DFT results

Calculations on Li$_{2}$RbAsCl$_{6}$ in R$\bar{3}$, #148 with DFT-r2SCAN (remark: doubtful) yield a hole conductivity effective mass (directional harmonic mean) of 4.086 m₀.